Computed values

r2SCAN+rVV10 run on K2BF6 (space group Cm, No. 8) finished: electronic DOS in a window of about ±0.2 eV centered on the Fermi energy = 0.498 states/eV per atom
DFT (r2SCAN) run on CrCo (0 0 1) (space group Pmma, No. 51), film 12.9 angstroms in thickness finished: electronic DOS in a window of about ±0.2 eV centered on the Fermi energy = 1.088 states/eV per atom